DFT results

Compound & Case & Theory & Remark & Result \\
\hline
H/Si(111) at a coverage of one H on every top-layer Si atom & etch step (*Si)SiH(OH)2 + HCl(g) → *SiH + SiHCl(OH)2(g) (HCl breaking the last Si-Si back bond), 1.15 nm² cell & HSE06-D3(BJ)//r2SCAN+rVV10 & not checked against measurements & ΔE$_{ads}$ prior to reaction (< 0 when bound) -0.32 eV; energy of the separated products relative to the separated reactants -0.67 eV; reaction energy ΔE$_{r}$ (free reactants to adsorbed products, desorption excluded) -0.99 eV; desorption energy E$_{des}$ of the volatile product 0.32 eV \\
hydroxylated monoclinic ZrO2(-111), with 4.5 bridging OH per nm² & reaction O-Zr(NEtMe)3* + H2O → O-Zr(NEtMe)2(OH)* + HNEtMe (co-reactant's ligand exchange; following O-H* + Zr(NEtMe)4 → O-Zr(NEtMe)3* + HNEtMe; the grafted Zr is bonded to two O of the surface), 1.33 nm² cell & ωB97M-V//r2SCAN+rVV10 & not checked against measurements & adsorption energy of the reactant before it reacts (negative values mean binding) -1.22 eV; overall reaction energy, from separated reactants to separated products -0.68 eV; reaction energy from separated reactants to separated products, best site found -0.81 eV; E(adsorbed products) − E(separated reactants), before desorption -0.89 eV; desorption energy of the gas-phase product 0.20 eV \\
pseudomorphic Si$_{0.75}$Ge$_{0.25}$(001)-2×1 on the Si lattice (−1.0% strain), with co-adsorbed H on sites surrounding the reaction site & reaction Si2H6(g) → SiH3* + SiH3* (dissociative adsorption; SiH3 goes to the Si atom and SiH3 to the Ge atom) at the two atoms of one dimer (bare Si and bare Ge), 2.36 nm² cell & ωB97M-V//r2SCAN+rVV10 & not checked against measurements; one random arrangement of the alloy & adsorption energy of the reactant before it reacts (negative values mean binding) -0.61 eV; reaction energy relative to the separated reactants -2.54 eV \\
bare germanium (001) wafer surface, 2×1 reconstructed & reaction Si2H6(g) → Si2H5* + H* (dissociative adsorption; Si2H5 goes to the Ge atom and H to the Si atom) at the two atoms of one dimer (bare Ge and bare Si), 2.56 nm² cell & HSE06-D3(BJ)//r2SCAN+rVV10 & not checked against measurements & adsorption energy of the reactant before it reacts (negative values mean binding) -0.77 eV; reaction energy relative to the separated reactants -2.28 eV \\
amorphous Si$_{2}$N$_{2}$O with NH$_{2}$, OH and NH surface densities of 1.7, 3.4 and 3.4 nm⁻², respectively & etch step (*NH)2(*O)SiF + H2O(g) → (*NH)(*O)SiF(OH) + *NH2 (H2O breaking the Si-N back bond), at the Si that starts bonded to F at 1.59, O at 1.64, N at 1.69 and N at 1.71 Å, whose 1.71 Å bond breaks, 1.18 nm² cell & RPBE//r2SCAN+rVV10 & not checked against measurements; one patch of a glass that a learned potential made; one site of one small amorphous model; the surface is metastable, as it has a lower form & ΔE$_{ads}$ prior to reaction (< 0 when bound) -0.06 eV \\
uncovered amorphous Al$_{2}$O$_{3}$ surface & ligand transfer O* + Hhfac → O-H* + hfac*, which hands hfac to a top Al atom (originally bonded to 3 O), 1.11 nm² cell & r2SCAN+rVV10 & not checked against measurements; one patch of a glass that a learned potential made & ΔE$_{ads}$ before reaction (negative if bound) -1.49 eV; reaction energy from the separated reactants to the product -2.84 eV; reaction energy (from the separated reactants to the product, in the surface's lowest form found) -3.15 eV \\
adsorbate-free W(110) & reaction AlMe3 → AlMe2* + Me* (dissociative adsorption), 1.13 nm² cell & r2SCAN+rVV10 & not checked against measurements & adsorption energy of the reactant before it reacts (negative values mean binding) -2.26 eV; reaction energy relative to the separated reactants -2.92 eV \\
β-Si3N4(0001) with 6.0 NH2 and 6.0 NH per nm² & reaction N-H* + ZrCl4 → N-ZrCl3* + HCl (first ligand exchange), 1.50 nm² cell & rev-vdW-DF2//r2SCAN+rVV10 & not checked against measurements; other bonds change too & adsorption energy of the reactant before it reacts (negative values mean binding) -1.35 eV \\
unpassivated clean AlN(10$\bar{1}$0) surface & reaction SiH4(g) → SiH3* + H* (dissociative adsorption; SiH3 goes to the Al atom and H to the N atom) at two top atoms that surface each other across a trough (bare Al and bare N), 1.23 nm² cell & r2SCAN+rVV10 & not checked against measurements & adsorption energy of the reactant before it reacts (negative values mean binding) -0.55 eV; reaction energy relative to the separated reactants -1.58 eV \\
hydroxylated monoclinic HfO2(-111), with 2.3 terminal OH and 2.3 bridging OH per nm² & reaction O-H* + MoF6 → O-MoF5* + HF (first ligand exchange), 1.31 nm² cell & HSE06-D3(BJ)//r2SCAN+rVV10 & not checked against measurements; other bonds change too & adsorption energy of the reactant before it reacts (negative values mean binding) -2.60 eV; overall reaction energy, from separated reactants to separated products -2.91 eV; E(adsorbed products) − E(separated reactants), before desorption -2.50 eV \\
low-cristobalite SiO$_{2}$(101) with 4.9 single silanol groups per square nanometre & reaction O-ZrCl3* + NH3 → O-ZrCl2(NH2)* + HCl (co-reactant's ligand exchange; following O-H* + ZrCl4 → O-ZrCl3* + HCl; the grafted Zr is bonded to one O and one OH of the surface), 1.63 nm² cell & HSE06-D3(BJ)//r2SCAN+rVV10 & not checked against measurements & adsorption energy of the reactant before it reacts (negative values mean binding) -1.18 eV; overall reaction energy, from separated reactants to separated products 0.95 eV; reaction energy from separated reactants to separated products, best site found 0.87 eV; E(adsorbed products) − E(separated reactants), before desorption 0.65 eV; desorption energy of the gas-phase product 0.30 eV \\
Ge(100)-(2×1), OH + H on every dimer, non-alternating (all OH on the same side of the dimer row) & reaction O-H* + SiH2(NEt2)2 → O-SiH2(NEt2)* + HNEt2 (first ligand exchange), 1.28 nm² cell & rev-vdW-DF2//r2SCAN+rVV10 & not checked against measurements & adsorption energy of the reactant before it reacts (negative values mean binding) -0.82 eV; overall reaction energy, from separated reactants to separated products -0.82 eV; reaction energy from separated reactants to separated products, best site found -0.95 eV; E(adsorbed products) − E(separated reactants), before desorption -1.19 eV; desorption energy of the gas-phase product 0.37 eV \\